DFT results

La2VN2 (lanthanum vanadium nitride) (C2/m, no. 12); r²SCAN; electrons per atom (filled shells, N 2p): 3.9; band centre from the Fermi level (filled shells, N 2p): -4.02 eV
Sc4Pd2InGa (R-3m); r²SCAN; electrons per atom (filled shells, In 5p): 2.8; band centre from the Fermi level (filled shells, In 5p): -2.38 eV; electrons per atom (filled shells, Ga 4s): 1.3; band centre from the Fermi level (filled shells, Ga 4s): -6.56 eV; electrons per atom (filled shells, Ga 4p): 2.8; band centre from the Fermi level (filled shells, Ga 4p): -2.20 eV
ZrV3O9 (zirconium vanadium oxide) (Cc, no. 9); r2SCAN+U; electrons per atom (filled shells, Zr 4d): 1.7; band centre from the valence band top (filled shells, Zr 4d): -5.22 eV; electrons per atom (filled shells, V 3d): 2.9; band centre from the valence band top (filled shells, V 3d): -5.18 eV; electrons per atom (filled shells, O 2p): 4.8; band centre from the valence band top (filled shells, O 2p): -4.34 eV
Zr2NiSiP (P63/mmc); r²SCAN; electrons per atom (filled shells, Zr 4d): 3.1; band centre from the Fermi level (filled shells, Zr 4d): -2.56 eV; electrons per atom (filled shells, Ni 3d): 8.9; band centre from the Fermi level (filled shells, Ni 3d): -1.97 eV; electrons per atom (filled shells, Si 3p): 3.2; band centre from the Fermi level (filled shells, Si 3p): -3.04 eV
intermetallic VRhPd (Cmcm, no. 63); r²SCAN; electrons per atom (filled shells, V 3d): 3.8; band centre from the Fermi level (filled shells, V 3d): -2.03 eV; electrons per atom (filled shells, Rh 4d): 8.2; band centre from the Fermi level (filled shells, Rh 4d): -3.04 eV; electrons per atom (filled shells, Pd 4d): 9.2; band centre from the Fermi level (filled shells, Pd 4d): -3.42 eV
Ba1 O1 Te1 Zn1 (Cmcm, no. 63); r2SCAN+rVV10; electrons per atom (filled shells, Ba 5p): 5.9; band centre from the valence band top (filled shells, Ba 5p): -12.98 eV; electrons per atom (filled shells, Zn 3d): 9.9; band centre from the valence band top (filled shells, Zn 3d): -6.66 eV; electrons per atom (filled shells, O 2p): 5.4; band centre from the valence band top (filled shells, O 2p): -3.05 eV
intermetallic Mg8PdCu2 (Immm, no. 71); r²SCAN; electrons per atom (filled shells, Pd 4d): 9.7; band centre from the Fermi level (filled shells, Pd 4d): -3.22 eV; electrons per atom (filled shells, Cu 3d): 9.9; band centre from the Fermi level (filled shells, Cu 3d): -3.18 eV
La2Ge9 (lanthanum germanide) (Pmmn, no. 59); r²SCAN; electrons per atom (filled shells, Ge 4p): 2.6; band centre from the Fermi level (filled shells, Ge 4p): -3.13 eV
intermetallic Sc2RhIn8 (P4/mmm, no. 123); r²SCAN; electrons per atom (filled shells, Sc 3d): 2.0; band centre from the Fermi level (filled shells, Sc 3d): -1.82 eV; electrons per atom (filled shells, Rh 4d): 8.5; band centre from the Fermi level (filled shells, Rh 4d): -2.64 eV; electrons per atom (filled shells, In 5s): 1.1; band centre from the Fermi level (filled shells, In 5s): -5.94 eV
Pd13B2 (P-1); r²SCAN; electrons per atom (filled shells, Pd 4d): 9.3; band centre from the Fermi level (filled shells, Pd 4d): -2.50 eV; electrons per atom (filled shells, B 2p): 2.2; band centre from the Fermi level (filled shells, B 2p): -4.96 eV
Au2 Ba1 S1 Se3 Sn1 (P1, no. 1); r2SCAN+rVV10; electrons per atom (filled shells, Sn 5p): 2.0; electrons per atom (filled shells, Se 4p): 4.7; band centre from the valence band top (filled shells, Se 4p): -3.19 eV; electrons per atom (filled shells, S 3p): 4.8; band centre from the valence band top (filled shells, S 3p): -3.46 eV
Bi2 Cl2 Se1 Te1 (P3m1, no. 156); r2SCAN+rVV10; electrons per atom (filled shells, Bi 6s): 2.0; band centre from the valence band top (filled shells, Bi 6s): -10.01 eV; electrons per atom (filled shells, Bi 6p): 2.3; electrons per atom (filled shells, Te 5s): 1.9; band centre from the valence band top (filled shells, Te 5s): -10.06 eV; electrons per atom (filled shells, Te 5p): 4.2
intermetallic Y4MgAl12 (Im-3m, no. 229); r²SCAN; electrons per atom (filled shells, Y 4d): 2.4; band centre from the Fermi level (filled shells, Y 4d): -2.20 eV; electrons per atom (filled shells, Al 3p): 2.2; band centre from the Fermi level (filled shells, Al 3p): -3.19 eV
Ni14GaP (nickel gallium phosphide) (P4/mmm, no. 123); r²SCAN; electrons per atom (filled shells, Ni 3d): 8.8; band centre from the Fermi level (filled shells, Ni 3d): -2.29 eV; electrons per atom (filled shells, Ga 4s): 1.3; band centre from the Fermi level (filled shells, Ga 4s): -8.07 eV; electrons per atom (filled shells, Ga 4p): 2.7; band centre from the Fermi level (filled shells, Ga 4p): -4.60 eV
intermetallic MoMn2Co (Fm-3m, no. 225); r²SCAN; electrons per atom (filled shells, Mo 4d): 5.4; band centre from the Fermi level (filled shells, Mo 4d): -2.95 eV; electrons per atom (filled shells, Mn 3d): 5.8; band centre from the Fermi level (filled shells, Mn 3d): -2.42 eV; electrons per atom (filled shells, Co 3d): 7.8; band centre from the Fermi level (filled shells, Co 3d): -1.94 eV
intermetallic HfZrAgAu (P4mm, no. 99); r²SCAN; electrons per atom (filled shells, Hf 5d): 3.1; band centre from the Fermi level (filled shells, Hf 5d): -2.07 eV; electrons per atom (filled shells, Zr 4d): 3.1; band centre from the Fermi level (filled shells, Zr 4d): -1.63 eV; electrons per atom (filled shells, Ag 4d): 9.7; band centre from the Fermi level (filled shells, Ag 4d): -5.39 eV